Simulation summary

formula & system & method & remark & mean optical permittivity \\
\hline
polar o-Hf$_{0.5}$Zr$_{0.5}$O$_2$ co-doped with cation-site Al (12.5%) and anion-site F (6.25%) & fully relaxed, single Hf$_{14}$Zr$_{14}$Al$_4$O$_{60}$F$_4$ SQS & r²SCAN & not checked against measurements; a more distorted form of the stress-free polar phase is lower & 4.54 \\
tetragonal (P42/nmc) ZrO2 with Al on 6.25% of the cation sites and compensating vacancies on 1.56% of the O sites & clamped to the polar phase's (001) plane at -3% biaxial strain, in its own lowest orientation, one quasi-random Zr30Al2O63 cell & DFT-LDA & not checked against measurements & 5.43 \\
P42/nmc tetragonal Hf$_{0.5}$Zr$_{0.5}$O$_2$ containing 12.5% indium and 12.5% tantalum on the metal sites & fully relaxed, single Hf$_{12}$Zr$_{12}$In$_4$Ta$_4$O$_{64}$ SQS & r²SCAN & not checked against measurements; the tetragonal cell is distorted, and is tetragonal only on average & 4.84 \\
tetragonal (P42/nmc) ZrO2 with Ce on 12.5% of the cation sites & clamped to the polar phase's (111) plane at 0% biaxial strain, in its own lowest orientation, one quasi-random Zr28Ce4O64 cell & r²SCAN & not checked against measurements & 5.33 \\
aluminum-doped Hf$_{0.75}$Zr$_{0.25}$O$_2$ in the polar Pca2_1 phase, Al on 12.5% of cation sites with compensating V_O on 3.12% of O sites & fully relaxed, single Hf$_{21}$Zr$_7$Al$_4$O$_{62}$ SQS & r²SCAN+rVV10 & not checked against measurements & 4.57 \\
Hf$_{0.5}$Zr$_{0.5}$O$_2$:N in the monoclinic P21/c phase, N on 6.25% of the anion sublattice, compensating V_O on 3.12% of sites & fully relaxed, single Hf$_{16}$Zr$_{16}$O$_{58}$N$_4$ SQS & HSE & not checked against measurements & 4.51 \\
polar Pca2₁ HfO$_2$ with cation-site fractions of 3.12% Lu and 3.12% Nb & fully relaxed, single Hf$_{30}$LuNbO$_{64}$ SQS & HSE & not checked against measurements & 4.45 \\
polar orthorhombic (Pca2_1) ZrO$_2$, Y on 6.25% of cation sites, Gd on 6.25% of cation sites, compensating O vacancies on 3.12% of O sites & fully relaxed, single Zr$_{28}$Y$_2$Gd$_2$O$_{62}$ SQS & HSE & not checked against measurements; a more distorted form of the stress-free polar phase is lower & 4.51 \\
P42/nmc tetragonal HfO$_2$ containing 3.12% lutetium and 3.12% tantalum on the metal sites & fully relaxed, single Hf$_{30}$LuTaO$_{64}$ SQS & r²SCAN+rVV10 & not checked against measurements; the cell is held, and may deform if free & 4.77 \\
tetragonal (P42/nmc) HfO2 with Si on 6.25% of the cation sites and Ce on 6.25% of the cation sites & stress-free, one quasi-random Hf28Si2Ce2O64 cell & HSE & not checked against measurements; the tetragonal cell is distorted, and is tetragonal only on average; the cell is held, and may deform if free & 4.41 \\
tetragonal polymorph of ZrO$_2$ (P42/nmc) with germanium replacing 6.25% of the host cations & coherent with the (001) plane of the polar phase at -2% biaxial strain, in its own most stable orientation, one SQS supercell (Zr$_{30}$Ge$_2$O$_{64}$) & DFT-LDA & not checked against measurements & 5.52 \\
tetragonal polymorph of ZrO$_2$ (P42/nmc) with cerium replacing 6.25% of the host cations & coherent with the (111) plane of the polar phase at +1% biaxial strain, in its own most stable orientation, one SQS supercell (Zr$_{30}$Ce$_2$O$_{64}$) & GGA-PBEsol & not checked against measurements & 5.72 \\